First-principles data

BeMgCd2Te3Se in Cm | r2SCAN-L | computed band gap 1.6 eV
BAl₂PAs₂ in No. 71 | PBEsol (remark: without LO-TO splitting) | top optical phonon 356 cm-1
AgHfNbO₅ in No. 15 | BLYP | volume 17 Å³/atom
Al3PSb2 in P3m1, +1.6% uniaxial strain along [0001] | PET-OMAD-S (machine-learned potential) | volume 26 Å³/atom
LiSr₂AgO₄ in No. 123 | rVV10 | bulk modulus 90 GPa
full-Heusler VNi₂Sn | PET-OMat-S (machine-learned potential) | energy of formation -0.1 eV/atom
ordered In₀.₅Ga₀.₅S in No. 140 | PBEsol (remark: doubtful) | lowest optical phonon at the zone centre (negative if imaginary) -54.03 cm⁻¹
Si4C3Ge in I-42m, +1.6% uniaxial strain along [001], other dimensions held | LDA | energy relative to the unstrained cell 2.368 meV/atom | uniaxial stress, positive in tension 4.509 GPa